{"compound": "RhTaO₄", "space_group": "P2/c", "system": "(001) slab, 5.1 Å film", "method": "GW (G₀W₀@r²SCAN)", "computed band gap [eV]": 1.97}
{"compound": "SrMoF₆", "space_group": "I4/m", "system": "(110) slab, 4.3 Å film", "method": "AM05", "computed band gap [eV]": 0.00}